First-principles data

monoclinic HfO2 in P21/c, Si on Hf's site next to a vacancy of O, charge -2, on the O site with 3 Hf at 2.04 to 2.14 Å, atom: Hf with 6 O at 2.04 to 2.27 Å and 1 Si at 2.81 Å, 2.2 Å from the defect by DFT (r2SCAN) => ground-state Bader charge of Hf 2.34 e, Hf Bader charge variation ΔQ with respect to the perfect lattice -0.31 e
α-cristobalite SiO<sub>2</sub> (101) with silanol number α<sub>OH</sub> = 4.9 nm⁻² (single silanols), Hf atom (in C7H12HfN; bonded to H, N and 5 C, and to O of the surface) of the adsorbed product of the step O-Hf(C5H5)(NMe2)2* + H2 → O-HfH(C5H5)(NMe2)* + HNMe2 (earlier: HfCp(NMe2)3 binds at O-H and loses NMe2 as HNMe2), coverage 0.61 per nm² by r²SCAN on r²SCAN+rVV10 geometries (remark: the product may have lower forms) => Bader charge on Hf in the ground state 2.27 e, atoms-in-molecules (AIM) charge on Hf with the core vacancy present and its charge counted 2.22 e, extra electrons in the adsorbate's Bader volumes with the core hole relative to the ground state (overestimate of charge transfer) 0.22
HfZrO4 in Pc, Al on Zr's site next to C on O's site, polar orthorhombic phase, Hf and Zr in alternate (001) planes, charge +3, on the O site with 2 Zr at 2.04 to 2.16 Å and 1 Hf at 2.13 Å by DFT (r2SCAN) => q<sub>Bader</sub>(Hf) for one atom 3.7 Å from the defect center 2.67 e, q<sub>Bader</sub>(O) for one atom 3.8 Å from the defect center -1.36 e, q<sub>Bader</sub>(O) for one atom 3.9 Å from the defect center -1.32 e, q<sub>Bader</sub>(O) for one atom 5.4 Å from the defect center -1.31 e